DFT results

monoclinic Fr2CuAgSO3 (Cm); HISS (remark: doubtful: the cell and its end members may not have kept one structure); alloy formation enthalpy from the Amm2 parent compounds Fr2CuAgO4 and Fr2CuAgS4 57.16 meV atom⁻¹